Calculated properties

Task: estimate the PBEsol result for Pb$_{3}$Se$_{2}$Br$_{2}$ (P$\bar{1}$).
Answer: hole conductivity effective mass (directional harmonic mean) 0.408 mₑ

Q: What does rVV10 give for a 2D slab of beta-TeI (2L)?
A: The hole conductivity effective mass (directional harmonic mean) is 1.396 mₑ.

Experimentally, CuInS2 (roquesite, I-42d) has a hole mass of 1.3 m_e (Hall effect).
Q: What does LDA give for CuInS2 (Pna21) (remark: doubtful: the gap is so narrow that the bands may be inverted)?
A: The hole conductivity effective mass (directional harmonic mean) is 0.190 mₑ.

Q: What does mBJ give for CsKMg$_{2}$SbAs (Imm2)?
A: The hole conductivity effective mass (directional harmonic mean) is 0.699 mₑ.

Q: What does r2SCAN+rVV10 give for Pb$_{4}$O$_{2}$SBr$_{2}$ (C2/m)?
A: The hole conductivity effective mass (directional harmonic mean) is 1.257 mₑ.

Task: estimate the optB86b-vdW result for MgZrIrIn (F$\bar{4}$3m).
Answer: hole conductivity effective mass (directional harmonic mean) 0.555 mₑ

Q: What does HSE06 give for a 2D slab of CoCl$_{3}$ (C2/m) (2L) (remark: doubtful)?
A: The hole conductivity effective mass (directional harmonic mean) is 1.681 mₑ.

Task: estimate the HSE06 result for Pb$_{4}$Cd$_{2}$Te$_{5}$Se (C2/m).
Answer: hole conductivity effective mass (directional harmonic mean) 0.193 mₑ

Task: estimate the PBEsol result for CdAl$_{4}$As$_{4}$Se (Cm).
Answer: hole conductivity effective mass (directional harmonic mean) 0.254 mₑ and median photon energy of the optical transitions 4.290 eV

Task: estimate the r2SCAN result for InGa4AlAs2N4 (P1).
Answer: hole conductivity effective mass (directional harmonic mean) 0.939 mₑ and ΔH$_{mix}$ relative to InGa$_{4}$AlN$_{6}$ (P3) and InGa$_{4}$AlAs$_{6}$ (P3) 141.4 meV per atom

Q: What does PBEsol give for Zn$_{2}$SiO$_{4}$ (I$\bar{4}$2m)?
A: The hole conductivity effective mass (directional harmonic mean) is 1.760 mₑ, the polycrystalline shear modulus in the Voigt-Reuss-Hill approximation is 35.54 GPa, the modulus of elasticity (Hill average) is 96.11 GPa, the single-crystal elastic constant C11 is 138.9 GPa and the single-crystal elastic constant C12 is 87.86 GPa.

Task: estimate the r2SCAN result for Sb$_{2}$Te$_{2}$SeS (P$\bar{1}$) (remark: doubtful: this method may have relaxed the cell to another structure than the given one).
Answer: hole conductivity effective mass (directional harmonic mean) 0.685 mₑ, polycrystalline shear modulus in the Voigt-Reuss-Hill approximation 5.79 GPa, modulus of elasticity (Hill average) 14.80 GPa and highest Γ-point phonon frequency of the simulation cell 341.0 1/cm

Task: estimate the r2SCAN result for Zn$_{3}$S$_{2}$Te (Imm2) (remark: doubtful).
Answer: hole conductivity effective mass (directional harmonic mean) 0.510 mₑ

Task: estimate the PBEsol result for CaZnPH (P6$_{3}$mc).
Answer: hole conductivity effective mass (directional harmonic mean) 0.391 mₑ, polycrystalline shear modulus in the Voigt-Reuss-Hill approximation 50.20 GPa, modulus of elasticity (Hill average) 120.2 GPa, single-crystal elastic constant C11 144.4 GPa and single-crystal elastic constant C12 38.68 GPa

Task: estimate the r2SCAN+D3(BJ) result for ZrS$_{2}$I$_{2}$ (P$\bar{1}$).
Answer: hole conductivity effective mass (directional harmonic mean) 1.492 mₑ

Q: What does AM05 give for KNa$_{2}$Au$_{3}$P$_{2}$ (R$\bar{3}$m)?
A: The hole conductivity effective mass (directional harmonic mean) is 0.194 mₑ.